DFT-PBEsol run on Rb3MnCl5 (space group I4/mcm), lattice parameters set to Cs3MnCl5 values finished: largest spin moment on one atom = 4.231 μB